DFT results

With revTPSS, we obtain for BaZrPb2O6 [P4mm] a m_e* of 0.22 m0.
Calculations on W5NbTa2 [Amm2, orthorhombic] with DFT-PBEsol yield an E_form of -0.09 eV/atom.